DFT results

At the DFT-LDA level, hexagonal BaBr2 (space group P-62m) (-3% uniaxial strain along [1-100]) shows a calculated Eg^dir of 3.525 eV.